Crystal; Symmetry; Case; Functional; Remark; Result
ZrMoC2; R-3m; on the lattice of ZrNbC2; DFT (PBE); -; "mean distance to the nearest neighbour 2.271 Å; mean distance from the Mo site to its 6 nearest neighbours 2.247 Å"
SrBaRhO4; I4mm, tetragonal; (001) in-plane biaxial strain of -2.4%; PET-OMat-S (machine-learned potential); -; "energy relative to the unstrained cell 13.45 meV/atom; mean in-plane stress, positive in tension -6.493 GPa"
rock salt gallium(III) phosphide; -; -; SevenNet-l3i5 (machine-learned potential); -; energy relative to the wurtzite structure 359.4 meV/atom
ordered Si0.5Ge0.5; P-6m2, hexagonal; (0001) in-plane biaxial strain of +0.8%; r2SCAN meta-GGA; -; volume 21.6 Å³ per atom
PtPdF8; C2, monoclinic; -; DFT (PBE); doubtful: the k-points may have missed a band edge, or a crossing of bands; mean electron effective mass 3.67 electron masses
NaGaSe2; I-42d; -; DFT (PBE); -; volume 27.9 Å³ per atom
ordered Ba0.5Ca0.5CO3; R-3m, rhombohedral; -; MACE-MPA-0 (machine-learned potential); -; lowest optical phonon at the zone centre (negative if imaginary) -100.1 cm⁻¹
TaPtSe4; P2/m, monoclinic; -; DFT-LDA; -; density of states within about 0.2 eV of the Fermi level 0.517 states/eV per atom